In the lab, SiO2 (quartz, P3121) shows a band gap of 9.0 eV (approximate).
Task: estimate the DFT-HSE06 result for SiO₂ (silica) [#229].
Answer: computed widest gap in the density of states around EF 7.201 eV and computed energy gap between occupied and unoccupied states 7.201 eV

Task: estimate the DFT-HSE06 result for a neutral Sb(Ga) center (site 2 of 4) in ordered GaAs₀.₁₂₅Sb₀.₈₇₅ [#3] (supercell of 32 atoms).
Answer: computed widest gap in the density of states around EF 0.357 eV and computed energy gap between occupied and unoccupied states 0.000 eV

Q: What does HISS give for CuCoNiO₄ [#74] (remark: doubtful: a missing or small moment may come from starting with too little spin, or none)?
A: The computed widest gap in the density of states around EF is 0.926 eV and the computed energy gap between occupied and unoccupied states is 0.926 eV.

Task: estimate the DFT-r2SCAN result for a neutral V(P) center (site 2 of 4) in InAl₅P₄As₂ [#6] (supercell of 24 atoms).
Answer: computed widest gap in the density of states around EF 0.515 eV and computed energy gap between occupied and unoccupied states 0.000 eV